Calculated properties

Crystal; Symmetry; System; Theory; Remark; Ionization potential [eV]
MgTaNbO6; P-421m; (100) facet, film thickness 7.1 Å; HSE06@PBE; -; 9.17
Bi3Sb5S6Se6; -; two-dimensional (2D) nanosheet; DFT-LDA; doubtful; 5.57